{"formula": "rhombohedral GeSi₃", "sg": "R3m, no. 160", "case": "under biaxial strain of -1.5% in the (0001) plane", "xc": "GFN1-xTB (tight binding)", "theoretical band gap [eV]": 0.20}
{"formula": "cubic BaMgFeH₆", "sg": "F4̄3m, no. 216", "xc": "PBE", "electron effective mass [electron masses]": 1.04}
{"formula": "monoclinic Bi₄Sb₂Te₉", "sg": "C2/m, no. 12", "case": "-4.5% [010] uniaxial strain", "xc": "B3LYP", "theoretical smallest direct gap [eV]": 0.572}
{"formula": "MnFe2CoB2", "sg": "Cm", "xc": "PET-OMat-S (machine-learned potential)", "bulk modulus [GPa]": 181}